PdSrF₄ (I4/mcm) by r2SCAN + spin-orbit coupling (remark: The undoped crystal's own electrons and holes change the coefficient by 10 μV/K or more up to 10¹⁸ per cm³ at 900 K, and the second set's often at heavier doping and lower temperature too. Those values hang on the gap, and on giving electrons and holes the same relaxation time. r2SCAN usually makes a gap too narrow. HSE06 gives these bands a gap of 3.58 eV; The holes are so heavy that they may hop rather than move in bands, which the calculation assumes) → ratio of a-axis electrical conductivity to relaxation time at 900 K without doping 0.00040 ×10¹⁸ per Ω m s, undoped conductivity σ along lattice vector c divided by scattering time τ at 900 K 0.0011 ×10¹⁸ per Ω m s
Pd₂Ca₂Ge (Fdd2) by r2SCAN + spin-orbit coupling (remark: The undoped crystal's own electrons and holes change the coefficient by 10 μV/K or more up to 10²⁰ per cm³ at 300 K, up to 10²¹ at 600 K and up to 10²¹ at 900 K, and the second set's often at heavier doping and lower temperature too. Those values, of which some even have their sign reversed, hang on the overlap, and on giving electrons and holes the same relaxation time. HSE06 gives these bands no gap) → ratio of a-axis electrical conductivity to relaxation time at 300 K without doping 73 ×10¹⁸ per Ω m s, ratio of a-axis electrical conductivity to relaxation time at 600 K without doping 80 ×10¹⁸ per Ω m s, ratio of a-axis electrical conductivity to relaxation time at 900 K without doping 89 ×10¹⁸ per Ω m s, undoped electrical conductivity over relaxation time along the b axis at 300 K 110 ×10¹⁸ per Ω m s, undoped electrical conductivity over relaxation time along the b axis at 600 K 120 ×10¹⁸ per Ω m s, undoped electrical conductivity over relaxation time along the b axis at 900 K 130 ×10¹⁸ per Ω m s